Calculated properties

Q: What does the Bethe-Salpeter equation (on r2SCAN's bands, from HSE06's gap) give for antiperovskite trisodium oxybromide (gap: HSE06)?
A: The E_opt (lowest bright exciton, band gap from HSE06) is 2.81 eV.

Q: What does the Bethe-Salpeter equation (on r2SCAN's bands, from HSE06's gap) give for layered lithium niobite (gap: HSE06)?
A: The E_opt (lowest bright exciton, band gap from HSE06) is 2.22 eV.

Task: estimate the the Bethe-Salpeter equation (on r2SCAN's bands, from HSE06's gap) result for columbite magnesium niobate (gap: HSE06).
Answer: E_opt (lowest bright exciton, band gap from HSE06) 4.28 eV

Task: estimate the the Bethe-Salpeter equation (on r2SCAN's bands, from HSE06's gap) result for WMg3N4 (Pmn2_1, orthorhombic) (gap: HSE06).
Answer: E_opt (lowest bright exciton, band gap from HSE06) 3.92 eV

Task: estimate the the Bethe-Salpeter equation (on r2SCAN's bands, from HSE06's gap) result for ScNa3Br6 (P-31c, trigonal) (gap: HSE06).
Answer: E_opt (lowest bright exciton, band gap from HSE06) 3.31 eV

Q: What does the Bethe-Salpeter equation (on r2SCAN's bands, from HSE06's gap) give for KCdCO3F (P-6c2, hexagonal) (gap: HSE06)?
A: The E_opt (lowest bright exciton, band gap from HSE06) is 4.86 eV.

Q: What does the Bethe-Salpeter equation (on r2SCAN's bands, from HSE06's gap) give for BiZn2VO6 (P-1) (gap: HSE06)?
A: The E_opt (lowest bright exciton, band gap from HSE06) is 3.50 eV.

Q: What does the Bethe-Salpeter equation (on r2SCAN's bands, from HSE06's gap) give for HfIn2I6 (R-3, rhombohedral) (gap: HSE06)?
A: The E_opt (lowest bright exciton, band gap from HSE06) is 2.13 eV.